DFT results

## rutile TiO2 with 1 Ti replaced by Be and 2 by Sb in a supercell of 16 formula units, lowest arrangement found, stress-free, space group P1
r2SCAN+rVV10 results
remark: not checked against measurements; the rutile cell is partly reconstructed; the rutile cell can't hold a distortion that may lower it
O weight at the valence band maximum (VBM): 0.98
relative contribution of Ti orbitals to the CB edge: 0.92
relative contribution of O orbitals to the CB edge: 0.06